Computed values

[r²SCAN+U] Ce₃PuO₄Cl₄ (space group P4mm): local magnetic moment on Pu = 4.41 μ_B
[r²SCAN+rVV10] Cs₂PaPuS₄ (space group P2/m): local magnetic moment on Pa = 1.02 μ_B, local magnetic moment on Pu = 5.00 μ_B
[r²SCAN+U] La₂NiGaO₆ (space group P2₁/c): local magnetic moment on Ni = 1.06 μ_B
[r2SCAN] LaMnPdSi₂ (space group I4̄m2): local magnetic moment on La = 0.04 μ_B, local magnetic moment on Mn = 3.72 μ_B, local magnetic moment on Pd = 0.12 μ_B, local magnetic moment on Si = -0.05 μ_B
[r²SCAN+rVV10] Rb₃Pu₂HfS₆ (space group C2/m): local magnetic moment on Pu = 4.94 μ_B, local magnetic moment on Hf = 0.12 μ_B
[r2SCAN] CoRh₄ (space group R3̄m): local magnetic moment on Co = 2.17 μ_B
[r²SCAN+rVV10] K₂U₂TiTe₆ (space group C2/m): local magnetic moment on U = 2.45 μ_B, local magnetic moment on Ti = 0.94 μ_B
[r²SCAN+rVV10] EuBi3O4Cl4 (space group Pmm2): local magnetic moment on Eu = 6.02 μ_B